Computed values

With r2SCAN meta-GGA, we obtain for an In atom (bonded to 5 O; 3.38 Å from the defect) at an O vacancy holding two H (charge 0; as two H on metals; the missing O was bonded to 1 In and 2 Ga; nearest metals Ga at 1.6 Å, In at 2.2 Å, Ga at 2.5 Å, Zn at 2.9 Å and Ga at 3.6 Å) in amorphous InGaZnO4 with a low mass density of 5.53 g cm⁻³ (remark: such values missed their lab check, which had only other elements; a learned potential made the glass) a ¹¹⁵In quadrupolar coupling constant C_Q of 160 MHz and an asymmetry parameter of the nuclear quadrupole interaction of 0.32.